DFT results

| crystal | symmetry | system | method | remark | highest-frequency Γ mode without LO–TO splitting [cm^-1] |
|---|---|---|---|---|---|
| PtAuAg2 | R3m | - | r²SCAN | without LO-TO splitting | 170 |
| trigonal RhIrCaO6 | P312, #149 | in the unit cell of BaIrRhO6 | r²SCAN | without LO-TO splitting | 628 |
| cubic AlZnAgSc | F-43m, #216 | (001) biaxial strain, ε∥ = +3%, ε⊥ = 0 | MACE-MPA-0 (machine-learned potential) | without LO-TO splitting | 208 |
| trigonal BSeF | P3m1, #156 | - | r2SCAN+D3(BJ) | without LO-TO splitting | 1207 |
| rhombohedral Zr2GeC | R-3m, #166 | - | GGA-PBEsol | without LO-TO splitting | 565 |
| Ga5PAs3Sb | R3m | - | GGA-PBEsol | without LO-TO splitting | 348 |
| monoclinic ordered CaIn1.5Ga0.5Te4 | Pm, #6 | (010) biaxial strain, ε∥ = +3.6%, ε⊥ = 0 | r²SCAN | without LO-TO splitting | 204 |
| ZrHfPt | P4/nmm | - | GGA-PBEsol | without LO-TO splitting | 223 |